Simulation summary

DFT-PBEsol gives Cd₃ZnMg₂O₆ (Cm) an energy of mixing from Mg5ZnO6 and ZnCd5O6 in the P31m structure of -1.229 meV/atom.